DFT results

compound & space group & case & measured & theory & remark & result \\
\hline
Cd$_{3}$HgZn$_{2}$Te$_{6}$ & Cm, no. 8 & - & - & HSE06 hybrid DFT & - & volume 33 Å³ per atom \\
Ni$_{2}$PdS$_{4}$ & Cmmm, no. 65 & external pressure of 3 GPa & - & GGA-PBEsol & - & density of states within about 0.2 eV of the Fermi level 0.572 states/eV per atom \\
BeZn$_{3}$S$_{2}$Se$_{2}$ & R3m, no. 160 & - & - & r2SCAN meta-GGA & - & computed smallest direct gap 2.378 eV \\
VZrCN & R3m, no. 160 & - & - & HSE06 hybrid DFT & - & lowest optical phonon at the zone centre (negative if imaginary) 160.0 cm⁻¹ \\
Nb$_{5}$WSn$_{2}$ & P$\bar{4}$m2, no. 115 & - & - & r²SCAN+SOC & - & density of states within about 0.2 eV of the Fermi level 0.985 states/eV per atom \\
theta-aluminum(III) oxide & - & +0.8% [100] uniaxial strain & unstrained Al2O3 (α, R-3c): thermal conductivity = 30 W/(m K) (298 K) & GGA-PBEsol & - & lowest optical phonon at the zone centre (negative if imaginary) 186.0 cm⁻¹; mean lattice thermal conductivity at 300 K 35.30 W/(m K); mean lattice thermal conductivity at 300 K with a single isotope of each element 35.35 W/(m K) \\
Ag$_{3}$TiAl$_{4}$ & P4/mmm, no. 123 & - & - & r²SCAN+rVV10 & - & density of states within about 0.2 eV of the Fermi level 0.393 states/eV per atom \\
NiCu & Amm2 & - & - & GGA-PBEsol & - & net magnetic moment 0.1 μB per atom \\
LaPt$_{3}$Al$_{2}$ & P6/mmm, no. 191 & - & - & HSE06 hybrid DFT & - & volume 18 Å³ per atom \\
ScPtCuZn & I-4m2 & on the lattice of ScPtPdZn & - & HSE06 hybrid DFT & without LO-TO splitting & highest zone-center phonon frequency 259 cm⁻¹ \\
Sn2TaS3Te3 & P3m1 & - & - & rVV10 & - & formation energy -0.3 eV per atom \\
TiIr$_{5}$P & P4/mmm, no. 123 & - & - & HSE06 hybrid DFT & without LO-TO splitting & highest zone-center phonon frequency 378 cm⁻¹ \\
WGe2 & I4/mmm & +1.5% uniaxial strain along [100] & - & PET-OMAD-S (machine-learned potential) & - & energy relative to the unstrained cell 2.995 meV/atom; uniaxial stress, positive in tension 4.218 GPa \\
MgZnAl & F$\bar{4}$3m, no. 216 & - & - & AM05 & without LO-TO splitting & highest zone-center phonon frequency 248 cm⁻¹ \\
ordered GaSb$_{0.75}$P$_{0.25}$ & P$\bar{4}$3m, no. 215 & -3% [111] uniaxial strain & - & LAK & - & computed smallest direct gap 0.376 eV \\
ordered Zn$_{0.25}$Cd$_{0.75}$Te & R3m, no. 160 & - & - & r2SCAN meta-GGA & - & mean electron effective mass 0.10 electron masses \\
ordered LaTe$_{0.5}$S$_{0.5}$ & R$\bar{3}$m, no. 166 & - & - & r2SCAN meta-GGA & - & formation energy -2.1 eV per atom \\
AlSiTe$_{3}$ & P$\bar{3}$1m, no. 162 & - & - & r²SCAN+rVV10 & - & computed band gap 1.4 eV \\
MgTaCu2 & Fm-3m & - & - & r2SCAN meta-GGA & - & bulk modulus 143 GPa \\
RbCN & Pmmn, no. 59 & - & - & GGA-PBEsol & - & transverse speed of sound in a polycrystal 1.343 km/s; elastic Debye temperature 152.9 K \\
dipotassium hexafluorozirconate & P$\bar{3}$1m, no. 162 & - & - & r²SCAN+D3(BJ)-ATM & - & formation energy -3.7 eV per atom \\
Cs$_{4}$AuI$_{2}$Cl & P2/m, no. 10 & - & - & r2SCAN meta-GGA & doubtful & mean electron effective mass 0.60 electron masses \\
marcasite-type ruthenium dinitride & - & - & - & r2SCAN meta-GGA & without LO-TO splitting & highest zone-center phonon frequency 1013 cm⁻¹ \\
AlAgSeS & P3m1 & - & - & rMS-RPBEl & - & hole mass (harmonic mean over directions) 0.673 m_e \\
ordered Sr$_{0.5}$Ca$_{0.5}$ZrO$_{3}$ & Imm2, no. 44 & - & - & mTASK & - & mean electron effective mass 0.77 electron masses \\
TiPt6Pd & P4/mmm & +1% biaxial strain in the (001) plane & - & HSE06 hybrid DFT & - & computed band gap 0.0 eV \\
Heusler TiCo$_{2}$Al & Fm$\bar{3}$m, no. 225 & +2% strain along the [110] axis, no transverse cell relaxation & - & r2SCAN meta-GGA & - & lowest optical phonon at the zone centre (negative if imaginary) 222.3 cm⁻¹ \\
LaScPd2Ga2 & P-3m1 & - & - & PBEsol+SOC & - & density of states within about 0.2 eV of the Fermi level 0.728 states/eV per atom \\
ordered Ba$_{0.5}$Sr$_{0.5}$SnN$_{2}$ & I$\bar{4}$, no. 82 & -0.5% [110] uniaxial strain & - & GGA-PBEsol & - & volume 17 Å³ per atom \\
BaSrPtZn & R3m, no. 160 & - & - & vdW-DF3-opt1 & - & density of states within about 0.2 eV of the Fermi level 0.691 states/eV per atom \\
ordered Hf$_{0.5}$Ti$_{0.5}$Nb$_{4}$ & Cmmm, no. 65 & biaxially strained by +4.5% in the (010) plane & - & r2SCAN meta-GGA & - & computed band gap 0.0 eV \\
Ta$_{2}$Ru & P$\bar{3}$m1, no. 164 & - & - & r2SCAN meta-GGA & - & resistivity at 300 K 12 μΩ cm \\